DFT results

We ran DFT (r2SCAN) on carbon interstitial in an asymmetric Σ27 CSL boundary of fcc rhodium, misorientation angle 35.4°, boundary planes (1 -4 1)/(-11 -4 5) (site ranked 41 of 129 from the most stable by a learned potential, 1.09 solute atoms per nm²) (remark: not checked against measurements) and found that its segregation energy relative to the most stable bulk Rh site (negative = bound) is -0.49 eV.